The etch step *OH + *OH → *O + H2O(g) (H2O forming from OH and a neighbouring OH; once the site has reacted with 2 HF) on bare hexagonal La2O3(0001) (1.20 nm² cell) was studied in r2SCAN+rVV10 (remark: other bonds change too; the saddle covers only a later part of the step), where its O-H distance at the transition state (a bond that the reaction forms) equals 1.30 Å, its scissile O–H bond length in the transition structure equals 1.14 Å, its O-La distance at the transition state (a bond that the reaction breaks, shortest of 3) equals 2.42 Å, its O-La distance at the transition state (a bond that the reaction breaks, longest of 3) equals 5.14 Å and its transition-state imaginary frequency ν‡ (lower limit) equals 327 cm⁻¹.